compound; symmetry; case; functional; remark; result
cubic Cu3Zr3Sb4; #220; compare: mixture; RPBE against the same mixture; -; energy in RPBE above the mixture of its competing phases 193 meV per atom
LuAl2; P6/mmm; -; r2SCAN+rVV10; -; volume 19.3 Å³/atom
NaAlSi; P4/nmm; -; r²SCAN; -; net magnetic moment 0.00 μB/atom
La2O2Te; I4/mmm; temperature: 300, bands: hse06, carriers: holes, doping: 19; strained cells' levels (r2SCAN, without spin-orbit coupling); -; holes' deformation potential 5.3 eV
monoclinic MgNaPO4; #7; -; r2SCAN+rVV10; -; "density 2.43 g/cm³; cohesive energy 5.25 eV/atom"
rhombohedral TbK2CsCl6; #146; -; PBEsol; 4f moments left out; net magnetic moment 0.00 μB/atom
rhombohedral KClF2; #166; -; HSE06; -; formation energy -1.65 eV/atom
trigonal Zn2AsPSe6; #157; -; r2SCAN, averaged at 300 K; -; mean hole mass 0.58 mₑ
LiBO2; Cmc21; -; HSE06; -; net magnetic moment 0.00 μB/atom
cubic GaMoTi2; #225; -; r2SCANh; -; net magnetic moment 0.00 μB/atom
orthorhombic Sn2CaSrO6; #44; -; a calculation of effective masses (r2SCAN on HSE06's structure, without spin-orbit coupling); -; "mean hole mass 2.22 mₑ; density-of-states mass of the electrons 0.37 mₑ; electron mass in the lightest direction 0.32 mₑ; electron mass in the heaviest direction 0.42 mₑ; electrons' distance to the next band at their edge 3.53 eV; density-of-states mass of the holes 4.84 mₑ"
orthorhombic ZnMgK4O4; #55; -; r²SCAN; -; net magnetic moment 0.00 μB/atom